Simulation summary

RPBE run on interfacial Si dangling bond (C₃ back-bonds) at nitrided SiO2 on polar 4H-SiC, 0.7 Å into the 4H-SiC from interface 1, the Si face, (0001), of 4H-SiC against nitrided SiO2, total charge 0, reaction: Si-H + HCl → Si-Cl + H2 (remark: one path at one site in one model; the products have a lower arrangement; not checked against measurements) finished: energy of the final configuration relative to an isolated uncharged passivated centre and one HCl molecule in vacuum = 2.19 eV